Computed values

PBE predicts that vacancy-ordered double perovskite Rb2TeBr6 [Fm-3m] has a heat of formation of -1.06 eV per atom.